* Ru2Ni2CuAl5 (space group No. 10): PBEsol volume 12.5 A^3/atom
* ordered Sn0.5Ge0.5Te (space group No. 6), biaxial ε_∥ = +2%, (001) plane: PET-OMat-S (machine-learned potential) volume 32.5 A^3/atom